With PBE, we obtain for orthorhombic AgLi2Mg in #47 (superlattice with a 3 + 3 repeat) a mean distance from Ag to its 8 nearest neighbours of 2.855 Å.